Simulation summary

According to HSE06, an O vacancy near the SiO2/Si3N4 interface (2-coordinated site (all Si) in amorphous SiO2, 0.2 Å away from interface 2) (remark: one site in one model; one charge is only metastable; the defect moves or rebonds away from this site; this method missed its lab check; includes rebonding) has an E − E_V of amorphous Si3N4 for the vertical +1 → 0 transition of 2.85 eV, a lattice relaxation energy following the vertical +1 → 0 transition of 2.95 eV and a total mass-weighted displacement, +1/0 of 10.2 amu^½ Å.